With mBJ, we obtain for KRhSe2 [R-3m] (+2% uniaxial strain along [0001], other dimensions held) an electron effective mass m* of 0.45 m₀.

With r2SCAN+SOC, we obtain for Sr$_{2}$Pt$_{3}$LiSb$_{4}$ [P$\bar{4}$m2] a formation enthalpy of -0.86 eV/atom.

With r²SCAN, we obtain for Ti$_{2}$MnIr$_{2}$PdAl$_{2}$ [P$\bar{4}$m2] ((001) biaxial strain, ε = +0.8%) an ε$_{⊥}$ (normal to the (001) plane) of -0.998 %.

With HSE06+D3, we obtain for TaNbI6Br2 [C2] (+1.5% uniaxial strain along [010], other dimensions held) a mean nearest-neighbour distance of 2.674 Å, a shortest I–X distance (X in the first shell) of 2.676 Å and a longest I bond length in the first coordination shell of 2.937 Å.